First-principles data

α-quartz SiO2(10-10) with 7.6 vicinal silanols per nm², surface O atom (bonded to 2 Si; 1.6 Å below the surface's top heavy atom; one of 5 alike)
functional: r²SCAN ΔSCF on r²SCAN+rVV10 geometries
remark: its lab check passed, but had no case like this
core-level O 1s binding energy (from the vacuum level, calibrated to one measured line): 538.41 eV
core-level O 1s binding-energy shift (relative to the substrate's own line): 0.30 eV
initial-state part of the O 1s shift (relative to the substrate's own line): 0.11 eV
final-state (screening) part of the O 1s shift (relative to the substrate's own line): 0.19 eV

oxygen vacancy (V_O) in amorphous indium zinc oxide with In:Zn = 1:2, 156-atom sample no. 5
functional: HISS
remark: a learned potential made the glass; not checked against measurements
transition level below conduction band (+2/0, between each charge's most stable site): 0.09 eV

one Cu atom on free-standing monolayer 1T-PtSe2 with two Se vacancies, one in each face and as close as they can be, where it lands, in a periodic sheet of 46 atoms
functional: HSE06+rVV10 on r²SCAN+rVV10 geometries
highest filled level relative to the vacuum (on the atom's side): -5.46 eV
lowest empty level relative to the vacuum (on the atom's side): -4.52 eV

freestanding (001)-oriented monoclinic ZrO2 (P21/c) thin film with a thickness of 6 cation layers, with 2 × (O added as a peroxide) on each face per 27 Å² cell
functional: r²SCAN+rVV10
remark: not checked against measurements
spacing between cation layers 1 and 2 (counted from the surface, mean of both faces): 2.640 Å
spacing between cation layers 2 and 3 (counted from the surface, mean of both faces): 2.646 Å
spacing between cation layers 3 and 4 (counted from the surface, mean of both faces): 2.643 Å